Calculated properties

At the LC-ωPBE-D3(BJ)/SMD//B3LYP-D4 level, neutral Si–N hydrolysis of Si(NH2)2(OH)-NHSiH3 (Si3N4 cluster model) in water (associative mechanism, in pure water, 4 extra water molecules treated explicitly) (remark: this method missed its lab check) shows an Int3 adduct free energy vs. free reactants (25 °C) of 25.1 kJ/mol, a ΔG_IM4 relative to the sum of the isolated reactants (adduct, T = 25 °C) of 14.2 kJ/mol, a Gibbs energy change from the separated reactants to the fifth transition state (Si–N bond rupture) at 25 °C of 23.5 kJ/mol and a Gibbs free energy of the product complex relative to the separated reactants at 25 °C of -45.2 kJ/mol. At the PBE0-D3(BJ)/SMD//B3LYP-D4 level, the aqueous cleavage of the Si-H bond of SiH(NH2)2-H (a cluster model of hydrogen-rich nitride or polysilazane) by HF2⁻ (3 further explicit waters, etchant at 1 mol/L, associative path) (remark: this method missed its lab check) shows a free energy of the third intermediate, with the bond cleaved and a new group attached to the centre, with respect to the isolated reactants at 25 °C of 13.7 kJ/mol, a fourth transition-state free energy with respect to infinitely separated reactants (hydrogen transfer, 25 °C) of 15.4 kJ/mol and a Gibbs free energy of the product complex relative to the separated reactants at 25 °C of -95.6 kJ/mol.